DFT results

With r2SCAN + transition-state theory with a kT/h prefactor, we obtain for a regular O atom near the interface of amorphous HfO2 on amorphous In3GaZn2O8 (1.7 Å into the amorphous In3GaZn2O8 from interface 1, total charge +1, reaction: O-H → H on another O, sought towards the channel's middle) (remark: one path at one site in one model; the products have a lower arrangement; not checked against measurements) a log10 of the zero-point-corrected reverse rate per second (at 125 °C) of 9.3 and a log10 of the zero-point-corrected reverse rate per second (at 400 °C) of 11.0.

Calculations on Si DB with N_2O backbonding near the Si4O5N2/Si(001) interface (1.9 Å into the amorphous Si4O5N2 from interface 1, total charge 0, reaction: Si-H + NH3 → Si-NH2 + H2) with r2SCAN+rVV10 + transition-state theory with a kT/h prefactor (remark: one path at one site in one model; a route with other bond changes is lower; an end point may not be fully relaxed; more than one step, with one saddle converged; not checked against measurements) yield a log10 of the zero-point-corrected reverse rate per second (at 125 °C) of -20.2 and a log10 of the zero-point-corrected reverse rate per second (at 400 °C) of -6.4.

Calculations on a three-Ga-backed N dangling-bond trap near the HfO2-on-GaN(0001) interface (1.1 Å into the GaN from interface 2, the N face, (000-1), of GaN against HfO2, total charge 0, reaction: N• + H2 → N-H + H) with r2SCAN+rVV10 + transition-state theory with a kT/h prefactor (remark: one path at one site in one model; the released atom ends up bonded, not free; not checked against measurements) yield a log10 of the zero-point-corrected reverse rate per second (at 125 °C) of 2.1 and a log10 of the zero-point-corrected reverse rate per second (at 400 °C) of 6.8.

With r2SCAN + transition-state theory with a kT/h prefactor, we obtain for V_O near the a-HfO2/a-InGaZn4O7 interface (0.8 Å into the amorphous HfO2 from interface 2, total charge 0, reaction: the O vacancy + H2 → 2 H on its cations) (remark: one path at one site in one model; not checked against measurements) a log10 of the zero-point-corrected reverse rate per second (at 125 °C) of 2.1 and a log10 of the zero-point-corrected reverse rate per second (at 400 °C) of 6.8.

With LC-ωPBE + transition-state theory with a kT/h prefactor, we obtain for an As_2O≡Ga• centre near the interface of Al2O3 on Ga-terminated GaAs(001) (0.8 Å into the GaAs from interface 1, the upper cation-terminated (001) face of GaAs against Al2O3, total charge 0, reaction: Ga• + HF → Ga-F + H) (remark: one path at one site in one model; the released atom ends up bonded, not free; an end point may not be fully relaxed; not checked against measurements) a log10 of the zero-point-corrected reverse rate per second (at 125 °C) of -2.7 and a log10 of the zero-point-corrected reverse rate per second (at 400 °C) of 3.9.

Calculations on a Si dangling bond backed by two O and one Si near the SiO2/Si(110) interface (1.4 Å into the amorphous SiO2 from interface 1, total charge 0, reaction: Si-H + H2O → Si-OH + H2) with HSE06 + transition-state theory with a kT/h prefactor (remark: one path at one site in one model; the products have a lower arrangement; not checked against measurements) yield a log10 of the zero-point-corrected reverse rate per second (at 125 °C) of -9.3 and a log10 of the zero-point-corrected reverse rate per second (at 400 °C) of 0.0.

With RPBE + transition-state theory with a kT/h prefactor, we obtain for the •Si≡O3 defect near the interface of SiO2 on Si-strained Si0.75Ge0.25(001) (3.6 Å into the amorphous SiO2 from interface 2, total charge 0, reaction: Si-Cl + H2O → Si-OH + HCl) (remark: one path at one site in one model; not checked against measurements) a log10 of the zero-point-corrected reverse rate per second (at 125 °C) of -4.2 and a log10 of the zero-point-corrected reverse rate per second (at 400 °C) of 3.0.

With r2SCAN + transition-state theory with a kT/h prefactor, we obtain for regular O site near the interface between amorphous InGaZn4O7 and amorphous Al2O3 on top of it (5.1 Å into the amorphous Al2O3 from interface 2, total charge +1, reaction: O-H → H on another O, sought towards the channel's middle) (remark: one path at one site in one model; the products have a lower arrangement; not checked against measurements) a log10 of the zero-point-corrected reverse rate per second (at 125 °C) of 6.7 and a log10 of the zero-point-corrected reverse rate per second (at 400 °C) of 9.4.